Calculated properties

Task: estimate the GGA-PBEsol result for TaVMoRu in P4mm (+1% biaxial strain in the (100) plane).
Answer: density of states within about 0.2 eV of the Fermi energy 0.477 states/eV per atom, Fermi velocity averaged over the Fermi surface 3.650 10⁵ m/s, strain energy E$_{s}$ 4.561 meV per atom and mean in-plane stress σ$_{∥}$ (positive = tensile) 4.877 GPa

Q: What does SG4 give for tetragonal Al2 Cu2 Ir1 Pt1 Ti2 in P$\bar{4}$m2 (remark: doubtful: the average over energy may be far from the value at the Fermi level itself, and can even change the other way)?
A: The density of states within about 0.2 eV of the Fermi energy is 0.634 states/eV per atom.

Task: estimate the HISS result for TaNbW2C2 in Pm.
Answer: density of states within about 0.2 eV of the Fermi energy 0.323 states/eV per atom

Q: What does mBEEF give for tetragonal Ag5 Hf1 in P4/mmm (under biaxial strain of -1% in the (001) plane)?
A: The density of states within about 0.2 eV of the Fermi energy is 0.512 states/eV per atom, the strain energy E$_{s}$ is 1.674 meV per atom and the mean in-plane stress σ$_{∥}$ (positive = tensile) is -1.206 GPa.

Q: What does AM05 give for hexagonal Ge1 Sc2 Te1 in P6$_{3}$/mmc?
A: The density of states within about 0.2 eV of the Fermi energy is 0.229 states/eV per atom.

Task: estimate the rVV10 result for L12 ScRh$_{3}$ (cell parameters taken from TaRh$_{3}$).
Answer: density of states within about 0.2 eV of the Fermi energy 0.927 states/eV per atom and Fermi velocity averaged over the Fermi surface 3.967 10⁵ m/s

Task: estimate the SCAN result for rhombohedral ordered BaGa$_{0.5}$Al$_{0.5}$ in R3m (remark: doubtful).
Answer: density of states within about 0.2 eV of the Fermi energy 0.490 states/eV per atom and Fermi velocity averaged over the Fermi surface 2.587 10⁵ m/s

Q: What does LDA give for monoclinic Nb1 Pt2 S3 Se3 in Cm?
A: The density of states within about 0.2 eV of the Fermi energy is 0.352 states/eV per atom.

Q: What does GGA-PBEsol give for orthorhombic N2 Ta1 W1 in Cmc2$_{1}$?
A: The density of states within about 0.2 eV of the Fermi energy is 0.409 states/eV per atom, the G$_{H}$ is 214.7 GPa, the Young's modulus (Voigt–Reuss–Hill average) is 542.9 GPa, the ν$_{VRH}$ is 0.264, the v$_{L}$ (polycrystal) is 6.526 km/s and the v$_{t}$ (polycrystal) is 3.694 km/s.

Q: What does r²SCAN give for TiRuIrPt in Pmmm?
A: The density of states within about 0.2 eV of the Fermi energy is 0.735 states/eV per atom, the Fermi velocity averaged over the Fermi surface is 4.552 10⁵ m/s, the direction-averaged Drude plasma frequency is 5.872 eV and the direction-averaged ρλ is 7.667 10⁻¹⁶ Ω m².

Task: estimate the LDA result for ZrPtZn in Cmcm.
Answer: density of states within about 0.2 eV of the Fermi energy 0.521 states/eV per atom

Task: estimate the HSE03 result for tetragonal Co2 Ga1 Y3 in P4/mmm (cell parameters taken from Sc$_{3}$Co$_{2}$Ga).
Answer: density of states within about 0.2 eV of the Fermi energy 0.421 states/eV per atom

Task: estimate the GGA-PBEsol result for tetragonal Au1 N1 Ni1 Sr2 in P4/mmm.
Answer: density of states within about 0.2 eV of the Fermi energy 0.475 states/eV per atom, G$_{H}$ 38.05 GPa, Young's modulus (Voigt–Reuss–Hill average) 97.47 GPa, stiffness matrix element C11 125.8 GPa, stiffness matrix element C12 28.00 GPa and stiffness matrix element C13 38.22 GPa

Task: estimate the r²SCAN result for VRu2Si in Fm-3m (at 7.5 GPa) (remark: not the ground state).
Answer: density of states within about 0.2 eV of the Fermi energy 0.530 states/eV per atom, Fermi velocity averaged over the Fermi surface 2.216 10⁵ m/s, spin polarisation in the vicinity of the Fermi level 98.75 % and highest spin magnetic moment among all atomic sites 1.016 μB

Q: What does SCAN give for CaCu2As2 in P-3m1 (on the lattice of CaMn2As2)?
A: The density of states within about 0.2 eV of the Fermi energy is 0.791 states/eV per atom.

Q: What does HISS give for rhombohedral As2 In5 N2 P1 in R3m (under biaxial strain of +2.4% in the (0001) plane)?
A: The density of states within about 0.2 eV of the Fermi energy is 0.044 states/eV per atom, the strain energy E$_{s}$ is 11.80 meV per atom and the mean in-plane stress σ$_{∥}$ (positive = tensile) is 3.518 GPa.

Task: estimate the HSE06+D3(BJ) result for TaZr2Te6 in P-3m1.
Answer: density of states within about 0.2 eV of the Fermi energy 0.385 states/eV per atom

Measurements on unstrained VPt3 (phase not stated) find an ordered moment of 1 μB (for V, 1.7 K, atomically ordered).
Q: What does GGA-PBEsol give for L12 VPt$_{3}$ (+2% uniaxial deformation along [111])?
A: The density of states within about 0.2 eV of the Fermi energy is 1.085 states/eV per atom, the spin polarisation in the vicinity of the Fermi level is 74.04 %, the highest spin magnetic moment among all atomic sites is 1.435 μB, the strain energy E$_{s}$ is 6.764 meV per atom and the σ (uniaxial, tension positive) is 7.325 GPa.

Task: estimate the rMS-RPBEl result for orthorhombic Lu1 N4 Zr3 in Cmmm.
Answer: density of states within about 0.2 eV of the Fermi energy 0.265 states/eV per atom

Q: What does rev-vdW-DF2 give for tetragonal Ca1 Sb1 Zr1 in P4/nmm?
A: The density of states within about 0.2 eV of the Fermi energy is 0.336 states/eV per atom.

Task: estimate the r²SCAN result for monoclinic B1 Pd2 in C2/m.
Answer: density of states within about 0.2 eV of the Fermi energy 0.340 states/eV per atom

Q: What does GGA-PBEsol give for cubic Pd1 Si1 V6 in Pm$\bar{3}$?
A: The density of states within about 0.2 eV of the Fermi energy is 1.686 states/eV per atom, the G$_{H}$ is 86.91 GPa, the Young's modulus (Voigt–Reuss–Hill average) is 229.4 GPa, the stiffness matrix element C11 is 355.9 GPa, the stiffness matrix element C12 is 140.9 GPa and the stiffness matrix element C44 is 75.36 GPa.

Task: estimate the LDA result for orthorhombic B2 Nb1 Re1 in Amm2.
Answer: density of states within about 0.2 eV of the Fermi energy 0.449 states/eV per atom and Fermi velocity averaged over the Fermi surface 5.647 10⁵ m/s

Q: What does MS-PBEl give for orthorhombic Pt2 Ta1 in Immm?
A: The density of states within about 0.2 eV of the Fermi energy is 0.484 states/eV per atom, the Fermi velocity averaged over the Fermi surface is 6.471 10⁵ m/s and the structural energy difference relative to the I4/mmm form is -18.03 meV per atom.

Q: What does r²SCAN+D3(BJ) give for trigonal Ag1 In2 Sn2 in P$\bar{3}$m1?
A: The density of states within about 0.2 eV of the Fermi energy is 0.337 states/eV per atom.

Q: What does rSCAN give for cubic Rh1 V2 in Fd$\bar{3}$m?
A: The density of states within about 0.2 eV of the Fermi energy is 0.521 states/eV per atom.

Q: What does HSE06+D3(BJ) give for FeS in P4/nmm (+1% uniaxial strain along [100])?
A: The density of states within about 0.2 eV of the Fermi energy is 0.279 states/eV per atom, the Fermi velocity averaged over the Fermi surface is 4.907 10⁵ m/s, the strain energy E$_{s}$ is 0.391 meV per atom and the σ (uniaxial, tension positive) is 0.629 GPa.

Task: estimate the BEEF-vdW result for trigonal C1 Si1 Sn6 in P3m1 (under biaxial strain of +0.75% in the (0001) plane).
Answer: density of states within about 0.2 eV of the Fermi energy 0.304 states/eV per atom, strain energy E$_{s}$ 0.758 meV per atom and mean in-plane stress σ$_{∥}$ (positive = tensile) 0.595 GPa

Q: What does LDA give for rhombohedral As1 Ga3 In1 Sb3 in R3m (under biaxial strain of -1.5% in the (0001) plane)?
A: The density of states within about 0.2 eV of the Fermi energy is 0.078 states/eV per atom, the strain energy E$_{s}$ is 4.820 meV per atom and the mean in-plane stress σ$_{∥}$ (positive = tensile) is -1.857 GPa.

Q: What does optB88-vdW give for cubic Ga3 Y1 in Pm$\bar{3}$m (cell parameters taken from YAl$_{3}$)?
A: The density of states within about 0.2 eV of the Fermi energy is 0.417 states/eV per atom and the Fermi velocity averaged over the Fermi surface is 7.357 10⁵ m/s.

Task: estimate the mTASK result for LaSc2InN4 in P4/mmm (on the lattice of YSc2InN4).
Answer: density of states within about 0.2 eV of the Fermi energy 0.060 states/eV per atom

Task: estimate the vdW-DF3-opt1 result for cubic Ag1 Cu1 Sc1 Y1 in F$\bar{4}$3m.
Answer: density of states within about 0.2 eV of the Fermi energy 0.676 states/eV per atom and Fermi velocity averaged over the Fermi surface 4.423 10⁵ m/s